With r2SCAN+rVV10, we obtain for Cs₂HgCd₄SnSe₈ (space group C2/c) a theoretical electronic band gap of 1.20 eV.

With TASK, we obtain for Ga2S3 (space group Cmc21) a TASK-calculated energy separation between the lowest direct gap and the fundamental gap of 0.00 eV.

Calculations on CrB-type ScSi with DFT (r2SCAN) yield a mean imaginary relative permittivity ε″ due to interband transitions in the 800–2500 nm range of 19.2, a spectrally averaged (700–1350 nm) volume-normalised absorption of a small nanosphere in water of 7.7 μm² per μm³ and a spectrally averaged (400–700 nm) volume-normalised absorption of a small nanosphere in water of 12.8 μm² per μm³.

With r2SCAN+rVV10, we obtain for Ca5Sb2Te2 (space group Cmce) a max. principal κL (300 K, BTE, r2SCAN) of 1.18 W/m-K.